Calculated properties

## Na₂PtAs₂ (space group P2₁/c)
DFT (r2SCAN) results
mass per unit volume: 6.49 g/cc
formation energy with respect to competing phases: -46 meV atom⁻¹
cohesive energy: 3.36 eV/atom

## RbAl(CO₃)₂ (space group R3̄m)
r²SCAN+rVV10 results
mass per unit volume: 3.33 g/cc
formation energy with respect to competing phases: 24 meV atom⁻¹
cohesive energy: 5.81 eV/atom

## Hf2CN (space group P4/mmm)
DFT (r2SCAN) results
mass per unit volume: 13.22 g/cc
formation energy with respect to competing phases: 12 meV atom⁻¹
cohesive energy: 7.84 eV/atom
DOS at the Fermi level: 0.21 per eV per atom

## BaMgI₄ (space group I4̄2m)
r²SCAN+rVV10 results
mass per unit volume: 4.25 g/cc
formation energy with respect to competing phases: 74 meV atom⁻¹
cohesive energy: 3.23 eV/atom

## anhydrous lithium hydroxide (space group P1)
DFT (r2SCAN) results
mass per unit volume: 1.71 g/cc
formation energy with respect to competing phases: 34 meV atom⁻¹
cohesive energy: 3.86 eV/atom
expt.: LiOH (P4/nmm): density = 1430 kg/m³, cohesive energy = 1111.1 kJ/mol (298.15 K, atomisation enthalpy at 298 K)

## YNb₄N₅ (space group R3̄m)
DFT-PBE results
mass per unit volume: 7.81 g/cc
cohesive energy: 7.06 eV/atom
DOS at the Fermi level: 0.15 per eV per atom

## Lu2YH4 (space group R-3m)
DFT (r2SCAN) results
mass per unit volume: 7.57 g/cc
formation energy with respect to competing phases: 45 meV atom⁻¹
cohesive energy: 3.78 eV/atom
DOS at the Fermi level: 0.24 per eV per atom

## La₂OS (space group R3̄m)
DFT-PBE results
mass per unit volume: 6.41 g/cc
formation energy with respect to competing phases: 79 meV atom⁻¹
cohesive energy: 6.10 eV/atom
DOS at the Fermi level: 0.34 per eV per atom

## Nb2VPt (space group Ama2)
DFT-PBE results
mass per unit volume: 10.95 g/cc
formation energy with respect to competing phases: 35 meV atom⁻¹
cohesive energy: 6.61 eV/atom
DOS at the Fermi level: 1.39 per eV per atom

## ordered BaAs₀.₅P₂.₅ (space group Cm)
r²SCAN+rVV10 results
mass per unit volume: 4.16 g/cc
formation energy with respect to competing phases: 25 meV atom⁻¹
cohesive energy: 3.97 eV/atom

## PdOsCl₆ (space group R3)
DFT (r2SCAN) results
mass per unit volume: 4.27 g/cc
formation energy with respect to competing phases: 24 meV atom⁻¹
cohesive energy: 3.12 eV/atom

## Mn₃ZnBi₄ (space group P6₃/mmc)
r²SCAN+rVV10 results
mass per unit volume: 9.44 g/cc
cohesive energy: 2.77 eV/atom
DOS at the Fermi level: 0.309 per eV per atom